Computed values

IrSm₆O₁₂ in R3̄, lattice fixed to that of La₆IrO₁₂ by PBEsol → mean distance to the nearest neighbour 2.174 Å, mean distance from the Sm site to its 7 nearest neighbours 2.471 Å
Co₂BaF₆ in P3̄1m by LDA+U → largest spin moment on one atom 2.713 μB